Computed values

According to r2SCAN, triclinic Fe3Ga3Ge2 (space group P-1, #2) has a largest atom-resolved magnetic moment of 2.55 Bohr magnetons, a μ0M of 0.00 T, a Fermi-level spin polarization magnitude of 0.00 % and a ferromagnetic stabilization energy relative to the lowest competing magnetic order of -22 meV per magnetic atom.

At the r2SCAN+rVV10 level, hexagonal cesium magnesium chloride (space group P6_3/mmc, #194) shows a net spin moment of 0.0 μB/atom.

At the AFQMC on cohesion (with the RPA's size correction) level, Sr4Sb2O (space group I4/mmm) shows an AFQMC cohesive energy of 3.64 eV atom⁻¹ and a correlation fraction of the cohesive energy (E_coh^corr/E_coh) of 41 %.

According to r2SCAN+rVV10, tetragonal Sc2SiSe (space group I4_1/amd, #141) has a ρ_calc of 4.02 g/cm3, an E_hull (compound itself excluded from the hull) of 55 meV/atom, a cohesive energy of 5.33 eV atom⁻¹ and a DOS(EF) of 0.16 per eV per atom.

According to r2SCAN+U, Rb2NiO2 (space group I4/mmm) has a bulk modulus B0 of 30 GPa.

At the r2SCAN level, cubic Sc4H7 (space group P-43m, #215) (remark: the crystal is unstable) shows a H2 release energy of 2.21 eV per molecule.

According to r2SCAN, orthorhombic Y3Co3Ru (space group Cmcm, #63) has a ΔHf of -0.2 eV atom⁻¹.

According to r2SCAN, Gd2Co7-type Th2Fe7 has a ΔHf of 0.0 eV atom⁻¹.

At the r2SCAN level, wurtzite lithium iodide shows a bulk modulus B0 of 16 GPa. In experiments on LiI (NaCl type, Fm-3m), the bulk modulus is 18.8 GPa.

At the r2SCAN level, tetragonal BaPd2InSn(101) surface (space group P4/nmm, #129) (remark: perhaps lowered by a distortion) shows a surface formation energy of 0.8 J/m^2.

At the r2SCAN level, Ti3Nb2Ge3 (space group P63/mcm) shows a ΔHf of -0.6 eV atom⁻¹.

According to r2SCAN, cubic calcium oxide(221) surface (space group Pm-3m, #221) has a surface formation energy of 0.3 J/m^2. Measurements on CaO (Fm-3m) find a mean surface energy of 1.31 J/m² (heat of solution).